Simulation summary

| Compound | Symmetry | Case | Functional | Remark | Result |
|---|---|---|---|---|---|
| amorphous InGaZnO4 with 6.9 OH groups/nm² | - | C atom (in C12H29N3Ta; bonded to 2 H, N and C; one of 4 alike) of the adsorbed product of the step O-H* + Ta(NtBu)(NEt2)3 → O-Ta(NtBu)(NEt2)2* + HNEt2, areal coverage of 0.86 per square nanometer | PBEsol ΔSCF on r2SCAN+rVV10 geometries | not checked against measurements; one small patch, and a learned potential made the glass; the surface is metastable, as it has a lower form; the product may have lower forms | core-level C 1s binding-energy shift (relative to C bonded to 2 H, N and C in gaseous Ta(NtBu)(NEt2)3, a mean over 6 such atoms) -0.64 eV |
| amorphous 2:3:1 indium-gallium-zinc oxide | - | In atom (bonded to 6 O; 3.77 Å from the defect) at interstitial H (charge +1; as a hydroxyl; nearest metals Ga at 2.4 Å, Ga at 2.7 Å, Ga at 2.7 Å, Ga at 3.4 Å and In at 3.5 Å) | HSE06 on r2SCAN geometries | such values missed their lab check, which had only other elements; a learned potential made the glass | C_Q(¹¹⁵In) -317 MHz |
| zirconium carbide | Fm-3m | sodium hopping between interstitial positions | r2SCAN meta-GGA | not checked against measurements | migration energy for three-dimensional diffusion 1.18 eV; solution energy at the highest saddle point, relative to bulk Na 8.82 eV |
| NiCp(NO) adsorbed on Al/Ni-terminated NiAl(110) precovered with 22.4 Ni per nm² | - | supercell area of 0.94 nm² | r2SCAN+rVV10//rev-vdW-DF2 | the same calculation in rev-vdW-DF2 missed its lab check on clean surfaces; the surface itself rearranges; may include the slab's own magnetism; the layer rearranges into a higher form than its reference, and a lower one may exist; an adsorbed state may be short-lived | adsorption energy, with more negative values meaning stronger binding -3.54 eV |
| hydroxyl-terminated α-Al2O3(0001) (15.3 μ-OH/nm²) | - | band of the O-H stretch of OH bonded to two Al (the higher in wavenumber of 2 such; 2 modes per cell) at the reacting site before the step O-H* + HfBr4 → O-HfBr3* + HBr, 1.4 nm² surface cell | rev-vdW-DF2 | not checked against measurements | IR intensity per cell with the field normal to the surface 20 km/mol |
| amorphous Si2N2O with 1.7 NH2, 3.4 OH and 3.4 NH per nm² | - | etch step (*N)(*O)2Si(NH2) + HF(g) → (*O)2SiF(NH2) + *NH (HF breaking the Si-N back bond, with a neighbouring group of the surface as the proton's relay), at the Si that starts bonded to O at 1.63, O at 1.64, N at 1.71 and N at 1.72 Å, whose 1.72 Å bond breaks, 1.18 nm² cell | r2SCAN+rVV10 | its edge-sharing tetrahedra may be unusually reactive; one patch of a glass that a learned potential made; one site of one small amorphous model; the surface is metastable, as it has a lower form | length of the new silicon–fluorine bond in the reaction product 1.62 Å; length of the new oxygen–hydrogen bond in the reaction product 0.96 Å; length of the new nitrogen–hydrogen bond in the reaction product 1.01 Å |
| Sn at the Σ9 (221)[1-10] symmetric tilt grain boundary in fcc Rh | - | Rh-site substitution, solute areal density 4.62 nm⁻² | LAK + Landauer transport | the same calculation in r2SCAN missed its lab check on pure metals' clean boundaries; may not be converged | RA_doped − RA_clean 0.239 fΩ m²; specific resistance 0.636 fΩ m²; R̄ 59.1 %; area-normalised Landauer conductance, G/A 0.9299 ×10¹⁵ S/m² |
| the gas-phase reaction MgCp(SiH3) → MgCp + SiH3 | - | - | a collision-limit estimate on ωB97M(2)//PBE0-D3(BJ) | not checked against measurements | log10(k∞,max/s⁻¹) at 200 °C -9.9; log10(k∞,max/s⁻¹) at 300 °C -5.1; log10(k∞,max/s⁻¹) at 400 °C -1.7 |